DFT results

Task: estimate the r2SCAN+D3(BJ) result for the (101) ScZr$_4$In$_5$ surface (space group P4/mmm) (film 9.3 angstroms in thickness).
Answer: vacuum work function 3.69 eV

Q: What does HSE12s give for Co$_2$Ge$_3$O$_8$ (space group C2/m)?
A: The m$_e$* is 0.33 m_0.

Q: What does PBEsol give for the (0001) MgMn$_2$F$_6$ surface (space group R$\bar{3}$) (film 10.1 angstroms in thickness)?
A: The electron affinity χ is 3.37 eV.

Task: estimate the MS1 result for a neutral Al vacancy defect in TaPd$_5$Al (space group P4/mmm) (simulation box of 28 atoms).
Answer: near-Fermi-level density of states (DOS, window half-width ≈ 0.4 eV) 0.227 states/eV per atom